Computed values

rev-vdW-DF2 run on HCOOH(ads) → CHOH(ads) + O(ads) on the Ir(111) surface finished: TS O···C distance (bond cleavage) = 2.01 Å, ν‡ (magnitude of the imaginary frequency, fixed slab) = 332 cm^-1, net Bader charge on the adsorbate in the activated complex = -0.52 e, zero-point energy correction to the forward activation energy = -0.04 eV